Computed values

HISS predicts that a (100) surface slab of Au3 Bi2 Sb1 (film thickness ca. 14 Å, Miller–Bravais indices {11-20} in the underlying hexagonal lattice) has a calculated band gap of 0.00 eV.

HSE06 hybrid DFT predicts that Rb2PdF3Cl (Amm2) has a calculated band gap of 3.72 eV.